Simulation summary

Q: What does r2SCAN, averaged at 300 K, over all directions give for BaCu2SnS4 (P3121)?
A: The mean hole effective mass mh* is 1.19 mₑ.

Q: What does r2SCAN, averaged at 300 K, over all directions give for cubic perovskite SrSiO3?
A: The mean hole effective mass mh* is 1.58 mₑ.

Task: estimate the r2SCAN, averaged at 300 K, over all directions result for tetragonal Ca4ZnO5 (I4, tetragonal).
Answer: mean hole effective mass mh* 2.76 mₑ

Q: What does r2SCAN+rVV10, averaged at 300 K give for trigonal HgAs2O6 (P-31m, trigonal)?
A: The mean hole effective mass mh* is 1.03 mₑ.

Q: What does r2SCAN+rVV10, averaged at 300 K give for triclinic Cd2P2O7 (P-1, triclinic)?
A: The mean hole effective mass mh* is 3.03 mₑ.

Q: What does r2SCAN+rVV10, without spin-orbit coupling, averaged at 300 K, over all directions give for monoclinic CaMn2Bi2 (P21/m, monoclinic)?
A: The mean hole effective mass mh* is 0.51 mₑ.

Q: What does r2SCAN+rVV10, averaged at 300 K give for monoclinic Ag2SiF6 (C2/m, monoclinic)?
A: The mean hole effective mass mh* is 11.61 mₑ.

Q: What does r2SCAN, averaged at 300 K, over all directions give for P2-NaCoO2?
A: The mean hole effective mass mh* is 4.49 mₑ.

Task: estimate the r2SCAN+rVV10, without spin-orbit coupling, averaged at 300 K, over all directions result for cubic ordered Cd0.75Zn0.25Se (P-43m, cubic).
Answer: mean hole effective mass mh* 0.80 mₑ

Q: What does r2SCAN+rVV10, without spin-orbit coupling, averaged at 300 K, over all directions give for rhombohedral Mg3MoO6 (R-3, rhombohedral)?
A: The mean hole effective mass mh* is 6.52 mₑ.

Q: What does r2SCAN+rVV10, averaged at 300 K give for rhombohedral CdAlSbTe (R3m, rhombohedral)?
A: The mean hole effective mass mh* is 0.41 mₑ.

Q: What does r2SCAN, without spin-orbit coupling, averaged at 300 K, over all directions give for Be16Si16BiAs31 (C2)?
A: The mean hole effective mass mh* is 0.37 mₑ.

Q: What does r2SCAN+rVV10, averaged at 300 K give for orthorhombic Bi2SiO5 (Cmc21, orthorhombic)?
A: The mean hole effective mass mh* is 1.51 mₑ.

Q: What does r2SCAN+rVV10, averaged at 300 K give for monoclinic CdZn2O3 (Cc, monoclinic)?
A: The mean hole effective mass mh* is 1.68 mₑ.

Task: estimate the r2SCAN+rVV10, averaged at 300 K result for hexagonal InGaS3 (P61, hexagonal).
Answer: mean hole effective mass mh* 3.04 mₑ

Task: estimate the r2SCAN+U+rVV10, without spin-orbit coupling, averaged at 300 K, over all directions result for monoclinic Li2NiO3 (C2/m, monoclinic).
Answer: mean hole effective mass mh* 2.49 mₑ

Task: estimate the r2SCAN+rVV10, without spin-orbit coupling, averaged at 300 K, over all directions result for monoclinic ZrVO4 (P2/c, monoclinic).
Answer: mean hole effective mass mh* 2.33 mₑ

Q: What does r2SCAN, without spin-orbit coupling, averaged at 300 K, over all directions give for alpha-PbO2-type GeO2 (Pbcn, orthorhombic)?
A: The mean hole effective mass mh* is 2.31 mₑ.

Task: estimate the r2SCAN, averaged at 300 K, over all directions result for double perovskite Ba2InNbO6.
Answer: mean hole effective mass mh* 2.14 mₑ

Q: What does r2SCAN+rVV10, without spin-orbit coupling, averaged at 300 K, over all directions give for orthorhombic BiPS4 (Ibca, orthorhombic)?
A: The mean hole effective mass mh* is 2.32 mₑ.

Q: What does r2SCAN+rVV10, averaged at 300 K give for monoclinic BiAuMo2O8 (C2/m, monoclinic)?
A: The mean hole effective mass mh* is 2.54 mₑ.

Q: What does r2SCAN+rVV10, averaged at 300 K give for orthorhombic Tl3TaSe2S2 (Fmm2, orthorhombic)?
A: The mean hole effective mass mh* is 0.65 mₑ.

Q: What does r2SCAN+rVV10, without spin-orbit coupling, averaged at 300 K, over all directions give for orthorhombic Na2AgSb (Cmcm, orthorhombic)?
A: The mean hole effective mass mh* is 0.54 mₑ.

Q: What does r2SCAN+rVV10, without spin-orbit coupling, averaged at 300 K, over all directions give for Ba2SbH (P4/nmm)?
A: The mean hole effective mass mh* is 0.42 mₑ.